DFT results

## Bi1 Hg3 I3 (Pm), -4.5% strain applied along the [010] axis
PBEsol results
reflectance at 589 nm: 35.68 %
refractive index at 589 nm: 3.288
refractive index at 193 nm: 1.447
extinction coefficient at 193 nm: 1.682

## WIr2Co (Ama2)
HSE06 results
density of states within about 0.2 eV of the Fermi level: 0.267 states/eV per atom
spin polarisation near the Fermi level: 34.20 %
largest spin moment on one atom: 1.995 μB

## Ba1 Nb1 O8 Sb2 (P-3m1)
LAK results
remark: doubtful: it includes the strain energy of another functional's geometry
formation energy: -2.04 eV/atom

## Cd1 Sn5 Te6 (C2/m)
PET-OMat-S (machine-learned potential) results
formation energy: -0.30 eV/atom

## C3 Nb1 Ti5 (P31m)
r2SCAN+D3(BJ)+SOC results
volume: 13.1 Å³/atom

## Ge1 Hf1 Ru4 Zn2 (P4/mmm)
PBEsol+SOC results
calculated band gap: 0.00 eV

## Ru1 Ta1 W2 (Fm-3m), cell parameters taken from TaW2Ag
HSE06 results
density of states within about 0.2 eV of the Fermi level: 0.614 states/eV per atom

## Sr2Cu2O5 (Pbam)
mBEEF results
density of states within about 0.4 eV of the Fermi level: 0.440 states/eV per atom

## Cu1 Ir5 (P4/mmm)
sX-LDA results
density of states within about 0.2 eV of the Fermi level: 0.786 states/eV per atom

## PrSCl (P4/nmm)
PBEsol results
lattice constant a: 4.166 Å
lattice constant c: 7.458 Å
density: 5.347 g/cm³
mean distance to the nearest neighbour: 2.817 Å
shortest distance from Cl to its first shell of neighbours: 2.891 Å
longest distance from Cl to its first shell of neighbours: 2.946 Å

## LuAu2 (P6/mmm)
PBEsol results
density of states within about 0.4 eV of the Fermi level: 0.555 states/eV per atom

## As2 Ga3 In1 Sb2 (P3m1), +2.4% strain applied along the [1-100] axis
PBEsol results
volume: 27.4 Å³/atom

## Au3 Cu1 (Pm-3m), (111) in-plane biaxial strain of +2%, no out-of-plane cell relaxation
r2SCAN results
mean in-plane stress, positive in tension: 5.862 GPa

## As2 S1 Se2 (C2/m), under 0.5 GPa
r2SCAN+D4 results
reflectance at 589 nm: 45.74 %
refractive index at 589 nm: 4.533
extinction coefficient at 589 nm: 1.675
refractive index at 193 nm: 1.291
extinction coefficient at 193 nm: 2.057
observed: As2 S1 Se2 (amorphous) at ambient pressure: refractive index = 2.7 (at 1550 nm)

## Co2 Hf1 Ru2 Sc2 Ti1 (P4mm), [001]–[110] shear strain: +2.25%
r2SCAN results
calculated band gap: 0.00 eV

## La2 Ni1 Sb1 (Pnma), +1% strain applied along the [001] axis
r2SCAN results
volume: 28.0 Å³/atom